First-principles data

GGA-PBEsol predicts that Ba2SrMg2P4 (C2/m) has a Hill-averaged shear modulus G_H of 31.09 GPa, a Young's modulus E in the Hill approximation of 76.85 GPa, a Hill-averaged Poisson ratio of 0.236, a polycrystalline longitudinal sound velocity of 4.827 km/s, a shear sound speed (polycrystalline) of 2.838 km/s and a θ_D from elastic constants of 317.9 K.
HSE predicts that ordered In0.6Al0.4P0.4Sb0.6 (R3m) has a calculated electronic band gap of 0.33 eV.
PET-MAD-S 1.6 (machine-learned potential) predicts that SiC2P4 (Pn-3m) (remark: without LO-TO splitting) has a top zone-centre optical mode of 1329 cm^-1.
r²SCAN predicts that Ba2Cd2As2O (I4/mmm) (cell parameters taken from Ba2Mg2As2O) has a lowest zone-centre optic mode frequency (negative when imaginary) of 47.97 cm^-1.